Simulation summary

When the (010) surface of LiFeAl2O6 in C2/m (4.2 Å film) is calculated with HSE06 hybrid DFT (remark: not the ground state), the net magnetization is 0.30 μ_B/atom.
When MnNi$_2$ in I4$_1$/amd, no. 141 is calculated with PBEsol+SOC, the net magnetization is 1.41 μ_B/atom.
When Co$_8$Ir in I4/mmm, no. 139 is calculated with r2SCAN meta-GGA, the net magnetization is 1.79 μ_B/atom.
We ran DFT (PBEsol) on AlCo$_3$GaIn$_2$ in C2/m, no. 12 and found that its net magnetization is 0.14 μ_B/atom.
When CuGdO$_3$ in Pnma, no. 62 is calculated with DFT (PBEsol), the net magnetization is 1.40 μ_B/atom.
We ran HSE06 hybrid DFT on CoCu$_8$ in Immm, no. 71 and found that its net magnetization is 0.22 μ_B/atom.
We ran DFT-LDA on a nanosheet of IOPu in P4/nmm, no. 129 (N = 2 layers) and found that its net magnetization is 1.67 μ_B/atom.
When the beta-Cl$_3$CrRb (1 0 0) surface in C2/m, no. 12 (film thickness 6.0 Å) is calculated with r2SCAN+rVV10 (remark: not the ground state), the net magnetization is 0.80 μ_B/atom.
When Ca$_2$O$_4$V in Pbam, no. 55 is calculated with r2SCAN meta-GGA, the net magnetization is 0.14 μ_B/atom.
We ran HSE06 hybrid DFT on the AlFe$_2$ (1 1 0) surface in I4$_1$/amd, no. 141 (film thickness 7.6 Å) and found that its net magnetization is 1.86 μ_B/atom.
We ran HSE06 hybrid DFT on a (010) thin film of Nb$_3$Pd (film thickness ~9 Å, {110}-oriented with respect to the parent cubic axes, Cr in place of the outermost Nb) (remark: doubtful: the run may have ended in a false, metastable or unconverged electronic or spin state) and found that its net magnetization is 1.41 μ_B/atom.
When Co$_2$Ni$_4$Pd$_3$ in C2/m, no. 12 is calculated with HSE06 hybrid DFT, the net magnetization is 0.92 μ_B/atom.
When InIr$_2$U$_2$ in P4/mbm, no. 127 is calculated with HISS, the net magnetization is 0.85 μ_B/atom.
We ran HSE06 hybrid DFT on the (110) surface of Co4Zn in I4/m (11.8 Å film) (remark: doubtful: the run may have ended in a false, metastable or unconverged electronic or spin state) and found that its net magnetization is 1.55 μ_B/atom.
We ran r2SCAN meta-GGA on InNi$_2$U$_2$ in P4/mbm, no. 127 and found that its net magnetization is 0.92 μ_B/atom.
When Au$_4$Ti$_3$ in I4/mmm, no. 139 is calculated with r2SCAN meta-GGA, the net magnetization is 0.08 μ_B/atom.